First-principles data

Compound, System, Functional, Length of the shortest adsorbate-to-surface F-In bond [Å], Largest C-F bond length change upon adsorption [Å]
"octafluorocyclobutane adsorbed on fluorinated bixbyite In2O3(111), with 3.4 bridging F per nm²", "molecular adsorption, coverage 0.56 nm⁻²", r2SCAN+rVV10, 2.63, 0.019